Computed values

Calculations on Zn2AlO2N (space group Cmc21) with HSE06 hybrid DFT yield a calculated direct band gap of 3.34 eV.
With r2SCAN meta-GGA, we obtain for MnCoGe4 (space group I4/m, tetragonal) an atomic volume of 15.1 A^3/atom.
Calculations on NbPS (space group Immm, orthorhombic) with r2SCAN meta-GGA yield an ω_log (r2SCAN) of 19.5 meV, a λL (clean limit, r2SCAN) of 91 nm, a clean-limit coherence length (r2SCAN) of 80 nm, a superconducting gap variation over the Fermi surface (r2SCAN) of 131 % and an electron–phonon coupling constant times mean square phonon energy in r2SCAN of 388 meV².
With r2SCAN0, we obtain for sodium lutetium germanate (space group Pnma, orthorhombic) a static dielectric constant ε0 of 7.7.
Calculations on Sr4ZrN4 (space group P-1, triclinic) with r2SCAN meta-GGA yield a theoretical density of 4.65 g/cm³, a formation energy ΔEcp relative to the most competing phases of -50 meV per atom and a cohesive energy per atom of 4.69 eV per atom.
Calculations on CdGa4As4S (space group R3m, rhombohedral) with r2SCAN+rVV10 yield a largest principal value of the r2SCAN BTE lattice thermal conductivity tensor at room temperature of 18.45 W m⁻¹ K⁻¹ and an increase in lattice thermal conductivity on isotopic purification at room temperature (dispersion-corrected r2SCAN) of 2.3 %.
Calculations on SrMn4O8 (space group C2/m, monoclinic) with HSE06 hybrid DFT yield a calculated direct band gap of 2.86 eV and a calculated Eg (with SOC) of 2.59 eV.
With G0W0 from r2SCAN, we obtain for In2Nb3Se4S2 (space group P-6m2, hexagonal) a band narrowing at EF from r2SCAN to G0W0 of 7 %, a G0W0 occupied bandwidth (r2SCAN starting point) of 8.35 eV and a quasiparticle renormalization factor Z at EF from G₀W₀ on top of r²SCAN of 0.677.
With HSE06 with spin-orbit coupling where it matters, averaged at 300 K, over all directions, we obtain for 2H-tungsten ditelluride (carriers: holes) an avg. mh* at the HSE06 level of 0.45 m₀.
Calculations on the (11-20) surface of Sr6YAl(BO3)6 (space group R-3, rhombohedral) with r2SCAN meta-GGA yield a γ_surf of 1.06 J/m^2.
With r2SCAN, harmonic, we obtain for Ni5Zn2Ge (space group I4/mmm, tetragonal) a lowest zone-center optical phonon frequency from r2SCAN (imaginary modes shown as negative) of 140 cm^-1, a r2SCAN wavenumber of the highest optical mode at Γ excluding the non-analytical term of 272 cm^-1, a DFT (r2SCAN) frequency of the lowest-lying period-doubling lattice mode (imaginary taken as negative) of 20 cm^-1, a wavenumber of the largest imaginary mode at the r²SCAN level (written as negative, 0 if absent) of 0 cm^-1, a highest phonon frequency calculated with r2SCAN of 285 cm^-1 and a phonon DOS centroid (r2SCAN) of 182 cm^-1.
With r2SCAN meta-GGA, we obtain for Sc6CoSb2 (space group P-62m) a net magnetic moment μ of 0.37 μ_B/atom.